DFT results

1. AlB2As3 (P-3m1): PBE+D3(BJ) density of states within about 0.4 eV of the Fermi energy 0.336 states/eV per atom
2. hexagonal Nb5Si3: DFT (PBE) (remark: doubtful: the average over energy may be far from the value at the Fermi level itself, and can even change the other way) density of states within about 0.4 eV of the Fermi energy 0.702 states/eV per atom
3. Re1 S8 W3 (Pmm2, #25), +1.2% uniaxial strain along [001]: GFN1-xTB (tight binding) (remark: doubtful: it relaxed to a cell whose proportions differ from the given one's by over 8%) density of states within about 0.4 eV of the Fermi energy 0.210 states/eV per atom, ΔE vs. the undeformed cell 0.976 meV per atom, σ (uniaxial, tension positive) 1.576 GPa
4. Fe2 Pd1 Pt1 (P4/mmm, #123), no spin: DFT (PBEsol) density of states within about 0.4 eV of the Fermi energy 2.085 states/eV per atom, energy relative to the ferromagnetically initialized state 628.2 meV per Fe atom
5. Al1 As4 B3 (Imm2, #44), at 3 GPa: r²SCAN+rVV10 (remark: doubtful: the average over energy may be far from the value at the Fermi level itself, and can even change the other way) density of states within about 0.4 eV of the Fermi energy 0.139 states/eV per atom
6. Hf1 N6 Nb4 Ta1 (P3m1, #156): DFT (PBEsol) density of states within about 0.4 eV of the Fermi energy 0.244 states/eV per atom
7. Zr4SiC (Imma), +1.6% biaxial strain in the (001) plane: DFT (PBEsol) density of states within about 0.4 eV of the Fermi energy 0.643 states/eV per atom, ΔE vs. the undeformed cell 3.501 meV per atom, mean in-plane normal stress in the tension-positive convention 1.829 GPa
8. lautite (CuAsS) (Pnma, #62), +1% biaxial strain in the (001) plane: revTPSS density of states within about 0.4 eV of the Fermi energy 0.102 states/eV per atom
9. N6 Nb3 Ta2 Zr1 (C2/m, #12), at 4 GPa: DFT (PBE) density of states within about 0.4 eV of the Fermi energy 0.425 states/eV per atom
10. CsOs2O6 (Fd-3m), +2% uniaxial strain along [001]: DFT (PBE) density of states within about 0.4 eV of the Fermi energy 0.657 states/eV per atom, ΔE vs. the undeformed cell 3.192 meV per atom, σ (uniaxial, tension positive) 3.559 GPa
11. S (Pmma, #51): DFT (PBEsol) density of states within about 0.4 eV of the Fermi energy 0.429 states/eV per atom
12. Al4 C6 Hf3 (R-3m, #166), -2.25% biaxial strain in the (0001) plane: DFT (PBEsol) density of states within about 0.4 eV of the Fermi energy 0.139 states/eV per atom, ΔE vs. the undeformed cell 19.57 meV per atom, mean in-plane normal stress in the tension-positive convention -12.26 GPa
13. Ga3 Ge1 S7 Sb1 (P3m1, #156): r2SCAN meta-GGA density of states within about 0.4 eV of the Fermi energy 0.083 states/eV per atom
14. Se7 Te1 V2 W2 (P3m1, #156): r²SCAN+rVV10 density of states within about 0.4 eV of the Fermi energy 0.224 states/eV per atom, near-EF spin polarization -18.38 %, maximum spin magnetic moment on a single atom 1.096 μB
15. As1 Fe1 Li1 (P4/nmm, #129), on the lattice of MnFeAs: DFT (PBE) density of states within about 0.4 eV of the Fermi energy 0.606 states/eV per atom, maximum spin magnetic moment on a single atom 0.412 μB
16. Bi2 Se1 (P-3m1, #164): PW91 (remark: doubtful) density of states within about 0.4 eV of the Fermi energy 0.434 states/eV per atom
17. O4 P1 Ti1 (Cmcm, #63), -0.5% biaxial strain in the (010) plane: r2SCAN meta-GGA (remark: doubtful) density of states within about 0.4 eV of the Fermi energy 0.205 states/eV per atom
18. C2 Ge8 Si1 Sn1 (Cm, #8), +1.6% biaxial strain in the (010) plane: GFN1-xTB (tight binding) density of states within about 0.4 eV of the Fermi energy 0.365 states/eV per atom, ΔE vs. the undeformed cell 3.904 meV per atom, mean in-plane normal stress in the tension-positive convention 1.622 GPa
19. Hf1 Si8 Ta1 Ti1 V1 (Cm, #8), -1% uniaxial strain along [010]: DFT (PBE) density of states within about 0.4 eV of the Fermi energy 0.440 states/eV per atom
20. Mo1 Se1 Te1 (P21/m, #11), +1.6% biaxial strain in the (001) plane, other dimensions held: DFT-LDA density of states within about 0.4 eV of the Fermi energy 0.385 states/eV per atom
21. Fe1 N6 Sc5 (P-3m1, #164): DFT (PBEsol) (remark: doubtful) density of states within about 0.4 eV of the Fermi energy 0.310 states/eV per atom, maximum spin magnetic moment on a single atom 0.000 μB, near-EF spin polarization -77.34 %
22. Cu2 Ni1 O3 (P42/mmc, #131), +2.4% uniaxial strain along [110]: AM05 density of states within about 0.4 eV of the Fermi energy 0.630 states/eV per atom
23. HfNbV2O8 (P2), no spin: DFT (PBEsol) (remark: doubtful) density of states within about 0.4 eV of the Fermi energy 0.779 states/eV per atom
24. ZrTa3Si4C8 (I-4m2): DFT (PBE) density of states within about 0.4 eV of the Fermi energy 0.418 states/eV per atom
25. Mo1 Nb1 S8 Ti2 (P-6m2, #187), on the lattice of NbW2MoS8: PBE+D3(BJ) density of states within about 0.4 eV of the Fermi energy 0.384 states/eV per atom
26. Fe1 Mn1 Ni9 Pt1 (P3m1, #156), -0.8% biaxial strain in the (0001) plane: DFT (PBEsol) density of states within about 0.4 eV of the Fermi energy 1.119 states/eV per atom, near-EF spin polarization -35.71 %, maximum spin magnetic moment on a single atom 3.268 μB, ΔE vs. the undeformed cell 2.133 meV per atom, mean in-plane normal stress in the tension-positive convention -3.910 GPa
27. Al1 Ge2 Sb1 Te5 (P3m1, #156), P3m1 order with 10% unlike pairs: rev-vdW-DF2 density of states within about 0.4 eV of the Fermi energy 0.348 states/eV per atom, energy relative to the P3m1 ordering with 20% unlike pairs 22.65 meV per atom
28. NiSe2 (Pa-3): DFT (PBEsol) density of states within about 0.4 eV of the Fermi energy 0.597 states/eV per atom
29. Nb1 S1 Te1 (F-43m, #216): DFT (PBE) (remark: doubtful: the average over energy may be far from the value at the Fermi level itself, and can even change the other way) density of states within about 0.4 eV of the Fermi energy 0.695 states/eV per atom
30. Mo6 S8 Sb1 (R-3, #148): DFT (PBE) (remark: doubtful) density of states within about 0.4 eV of the Fermi energy 0.382 states/eV per atom
31. Co1 Ni3 Si8 (Cmmm, #65): WC density of states within about 0.4 eV of the Fermi energy 0.199 states/eV per atom
32. B3 Ga2 N6 Y1 (P3m1, #156): DFT-LDA (remark: doubtful) density of states within about 0.4 eV of the Fermi energy 0.276 states/eV per atom